{"compound": "V_In near the interface of Al₂O₃ with cation-terminated In₀.₅Ga₀.₅As(001)", "system": "9.3 Å into the In0.5Ga0.5As from interface 2, the lower cation-terminated (001) face of In0.5Ga0.5As against Al2O3, at a site bonded to 4 As", "method": "HSE06", "remark": "one site in one model; the defect moves or rebonds away from this site; this method missed its lab check", "Et − Ev (+3/+1), In₀.₅Ga₀.₅As [eV]": 0.11, "(+3/+1) charge transition level below the CBM of In₀.₅Ga₀.₅As [eV]": 0.41, "+3/+1 CTL referenced to the VBM of amorphous Al₂O₃ [eV]": 1.98, "(+3/+1) charge transition level below the CBM of amorphous Al₂O₃ [eV]": 3.46, "Et − Ev (+1/-2), In₀.₅Ga₀.₅As [eV]": 0.43, "(+1/-2) charge transition level below the CBM of In₀.₅Ga₀.₅As [eV]": 0.09}
{"compound": "sapphire (aluminum(III) oxide)", "system": "Ptᵢ center, charge +1, spin 1/2, about C1 symmetry, nucleus: Al with 4 O at 1.75 to 1.95 Å and 1 Pt at 2.19 Å, 2.19 Å from the atom with the most spin", "method": "PBEsol on HSE06 geometries", "²⁷Al quadrupolar coupling constant [MHz]": -13.5, "local spin population from Voronoi analysis [electrons]": -0.010}
{"compound": "In-Ga-Zn oxide (amorphous, 10:1:1 metal atomic ratio)", "system": "O atom (bonded to 3 In at 2.04 to 2.12 Å), defect-free, melt-quenched sample 6", "method": "LAK on r²SCAN geometries", "remark": "such values missed their lab check; a learned potential made the glass", "¹⁷O C_Q [MHz]": 5.10}
{"compound": "SiHCl3 adsorbed on chlorinated rutile TiO2(110), with 2.6 terminal Cl and 2.6 bridging Cl per nm²", "system": "coverage 0.87 per nm², intact", "method": "RPBE-D3//r²SCAN+rVV10", "remark": "not checked against measurements; depends on the slab's thickness", "energy of adsorption, negative when adsorption is favorable [eV]": -0.53}
{"compound": "elementary step CH₃CH₂OH* → CH₂CH₂OH* + H* on Ir(111) precovered with 1.9 cyclopentadienyl groups per nm²", "system": "supercell area of 1.61 nm²", "method": "optB88-vdW//rev-vdW-DF2", "remark": "the same calculation in rev-vdW-DF2 missed its lab check on clean surfaces' barriers; the layer has a lower arrangement that the search missed", "ETS − EIS, with the adsorbed reactant as initial state [eV]": 0.95, "reverse activation barrier from the separately adsorbed products [eV]": 1.03}
{"compound": "non-crystalline In-Zn oxide of metal composition In:Zn = 1:3", "system": "O atom (neighbours Zn at 1.96 Å (which has 4 O), Zn at 2.01 Å (4 O), Zn at 2.12 Å (5 O), In at 2.13 Å (5 O)), melt-quench model no. 7, without defects, 1 eV smearing, energy calibration from the experimental ZnO peak position", "method": "r²SCAN with half a core hole", "remark": "such values missed their lab check; a learned potential made the glass", "oxygen K-edge XAS onset (0.25 Mb cross-section threshold) [eV]": 531.54, "O K-edge absorption centroid position in the 528–548 eV window [eV]": 538.46, "oxygen K-edge absorption peak energy (1st of 2 peaks) [eV]": 535.8, "O K-edge absorption peak energy (2nd of 2 peaks) [eV]": 543.8}
{"compound": "Ni(111) with a terrace Cl coverage of 1.2 nm⁻²", "system": "etch step *NiCl + *Cl → NiCl2(g) (the Ni is an adatom, and takes Cl from the terrace), 0.83 nm² supercell", "method": "RPBE//r²SCAN+rVV10", "remark": "not checked against measurements; a higher saddle may lie on the way; the open-shell product is less sure", "overall activation energy with desorption included, taken as the largest climb from any state to a later one [eV]": 1.85}
{"compound": "Os adatom on W(110)", "method": "PBEsol", "remark": "the same calculation in r2SCAN+rVV10 missed its lab check on barriers", "Ea for hopping along the fast-diffusion direction [eV]": 1.038}
{"compound": "single F atom on free-standing monolayer 1H-WS₂ with two S vacancies, one per face, as close together as possible", "system": "at its landing site", "method": "RPBE-D3(0) on r²SCAN+rVV10 geometries", "total magnetic moment μ_tot (spin contribution) [μ_B]": 1}
{"compound": "encounter complex for gas-phase conversion of NbHCl₄ and BH₃ into NbH₂Cl₃ and BH₂Cl by ligand exchange", "system": "singlet state", "method": "ωB97M-V//ωB97X-D3(BJ)", "remark": "not checked against measurements", "enthalpy relative to the separated reactants at 298 K [kJ mol⁻¹]": -111.9}
{"compound": "ZrN", "space_group": "Fm-3m", "system": "in compression along [100], other stresses relaxed", "method": "r2SCAN", "Zr-N bond length (most elongated or least shortened bond) under a compressive strain of 0% [Å]": 2.293, "Zr-N bond length (most elongated or least shortened bond) under a compressive strain of 0.8% [Å]": 2.296, "Zr-N bond length (most elongated or least shortened bond) under a compressive strain of 2% [Å]": 2.302, "Zr-N bond length (most elongated or least shortened bond) under a compressive strain of 4% [Å]": 2.311, "Zr-N bond length (most elongated or least shortened bond) under a compressive strain of 6% [Å]": 2.320, "Zr-N bond length (most elongated or least shortened bond) under a compressive strain of 8% [Å]": 2.330}
{"compound": "In-Ga-Zn oxide (amorphous, 3:2:1 metal atomic ratio)", "system": "O atom (neighbours Ga at 1.86 Å (which has 5 O), Zn at 1.88 Å (3 O), In at 2.05 Å (5 O); 3.65 Å from the defect) at an O vacancy holding one H (charge +1; as H on metal; the missing O was bonded to 1 Ga and 3 Zn; nearest metals Ga at 1.8 Å, Zn at 2.1 Å, Zn at 2.4 Å, Zn at 2.5 Å and In at 3.2 Å)", "method": "LAK ΔSCF on r²SCAN geometries", "remark": "not checked against measurements; a learned potential made the glass; without the cell's charged background, about 0.2 eV higher per unit of positive charge", "EB(O 1s) − ⟨EB(O 1s, defect-free film)⟩ [eV]": 0.49}
{"compound": "α-quartz SiO2", "space_group": "P3221", "system": "interstitial F, net spin 0 μB at charge +1 and 1 μB at charge 0, in a metastable form at charge 0", "method": "HISS", "remark": "the same atoms are lower as another defect; a lower electronic state was found; such values missed their lab check", "Eem for electron capture at q = +1 (vertical, if radiative) [eV]": 2.09, "vertical absorption energy for exciting a valence band electron to the defect at charge +1 [eV]": 6.89}
{"compound": "3-atom Pd nucleus on a substrate-free MoS₂ monolayer with one S vacancy for every 16 top S sites", "system": "minimum-energy configuration found, non-reacted with the surface", "method": "rev-vdW-DF2", "remark": "the same calculation in r2SCAN+rVV10 missed its lab check; the flat form isn't level", "energy per metal atom referenced to the bulk phase of the metal [eV]": 0.94, "binding energy per atom relative to free atoms (positive = bound) [eV]": 3.08}
{"compound": "MgO (magnesium monoxide)", "system": "Vac_Mg–Ti_Mg, charge -1, spin 1/2, about Cs symmetry, nucleus: O with 6 Mg at 2.08 to 2.14 Å, 4.69 Å from the atom with the most spin, mean of 2 alike", "method": "HSE06", "isotropic hyperfine parameter a for ¹⁷O [MHz]": -0.41, "anisotropic ¹⁷O hyperfine coupling constant b (A∥ = a + 2b) [MHz]": -0.16, "¹⁷O nuclear quadrupole coupling e²Qq/h [MHz]": 0.29, "asymmetry parameter of the electric-field-gradient (EFG) tensor": 0.05, "local spin population from Voronoi analysis [electrons]": 0.001}
{"compound": "non-crystalline Ga-Zn oxide of metal composition Ga:Zn = 2:1", "system": "Ga atom (bonded to 4 O; 3.06 Å from the defect) at interstitial H (charge -1; as a hydroxyl; nearest metals Zn at 2.3 Å, Ga at 2.4 Å, Zn at 2.9 Å, Ga at 2.9 Å and Ga at 3.1 Å)", "method": "HSE06 on r²SCAN geometries", "remark": "such values missed their lab check; a learned potential made the glass; metals trap two of the electrons; includes a lasting rearrangement of the glass", "C_Q (e²qQ/h) of ⁷¹Ga [MHz]": 20.2}